Computed values

DFT-LDA run on monoclinic GePdSe₄ (space group P2/m, monoclinic), two-dimensional structure, 1-layer slab finished: conduction band minimum below the vacuum level = 5.25 eV
HISS run on hexagonal UPdSn intermetallic (space group P6₃/mmc, hexagonal) finished: theoretical band gap = 0.00 eV; vs experimental value: band gap = 0 eV (CaIn2 type, a metal, no gap)